Within r2SCAN, orthorhombic TiMoSi [Ima2] is found to have an average bond length from Mo to its 15 closest atoms of 2.936 Å. tetragonal NiCu2Si [I-4m2] was studied in PBEsol, where its lowest ω_opt(Γ) (< 0 if imaginary) equals 145.3 cm^-1. Within HSE06, tetragonal CaMn2Sn2 [I4/mmm] is found to have an incompressibility of 49 GPa. Within HSE06, rhombohedral CdInPSe [R3m] is found to have a volume per atom of 27.2 Å^3/atom. cubic Mn2CoGa [F-43m] was studied in SevenNet-l3i5 (machine-learned potential) (remark: without LO-TO splitting), where its top zone-centre optical mode equals 217 cm^-1. cubic Nb6InSn [Pm-3] (under uniaxial strain of +2% in the [001] direction, other dimensions fixed) was studied in r2SCAN, where its mean NN distance equals 2.707 Å, its shortest Sn nearest-neighbour distance equals 2.972 Å and its distance from tin to the furthest atom in its first coordination sphere equals 2.993 Å. Within rVV10, monoclinic Hf2TaNbS4Se4 [C2/m] (remark: without LO-TO splitting) is found to have a top zone-centre optical mode of 316 cm^-1. cubic Pb6HfO8 [Fm-3m] was studied in r2SCAN (remark: doubtful), where its directionally averaged hole effective mass (harmonic mean) equals 0.389 m_0. monoclinic Zr3Ta6B2C [C2/m] was studied in r2SCAN, where its formation energy from the elements equals -0.31 eV per atom. rhombohedral Cd3SnS3Se [R3m] was studied in HISS (remark: doubtful), where its calculated band gap E_g equals 0.69 eV. monoclinic YAgSn2S4 [P2/m] (under uniaxial strain of +2% in the [001] direction) was studied in HSE06, where its calculated direct band gap equals 1.412 eV. TaNb2Sb3 [Imm2] (at 3 GPa) was studied in PBEsol, where its lowest ω_opt(Γ) (< 0 if imaginary) equals 43.40 cm^-1. LaPt2Cu2 [P4/mmm] was studied in PBEsol (remark: without LO-TO splitting), where its top zone-centre optical mode equals 248 cm^-1. cubic Zr4N [Pm-3m] was studied in WC, where its formation energy from the elements equals -0.81 eV per atom. Within PBEsol, Mg2SSe [R-3m] is found to have an incompressibility of 72 GPa. AuMnS2 [R-3m] was studied in r2SCAN (remark: doubtful: it relaxed to a cell whose proportions differ from the given one's by over 8%), where its incompressibility equals 72 GPa.